* diamond cubic silicon (Fd-3m, no. 227), C-F pair (C_i–F_i), charge 0, spin 1/2, about Cs symmetry, nucleus: Si with 4 Si at 2.34 to 2.36 Å, 3.32 Å from the atom with the most spin, mean of 2 alike: DFT-HSE06 (remark: sensitive to the k-mesh; the isotropic part lacks core polarization) principal ²⁹Si hyperfine value (smallest in size) -23.6 MHz, principal ²⁹Si hyperfine value (middle in size) -24.3 MHz, principal ²⁹Si hyperfine value (largest in size) -36.6 MHz
* 4H-silicon carbide (P63mc, no. 186), As-vacancy pair (As_Si–v_Si), 4H polytype, charge -2, spin 1/2, on the quasi-cubic site of Si and the quasi-cubic site of Si, about C1 symmetry, nucleus: Si with 4 C at 1.84 to 1.90 Å, 1.84 Å from the atom with the most spin: DFT-HSE06 (remark: the isotropic part lacks core polarization) principal ²⁹Si hyperfine value (smallest in size) 29.5 MHz, principal ²⁹Si hyperfine value (middle in size) 31.3 MHz, principal ²⁹Si hyperfine value (largest in size) 33.6 MHz